Simulation summary

At the r2SCAN+rVV10 level, atomic Cl adsorbed on Ir(111), with a quarter layer of O in fcc hollows (2×2) (surface concentration 0.98E14 cm-2) shows a d_min(Cl_ads-Ir_surf) of 2.29 Å.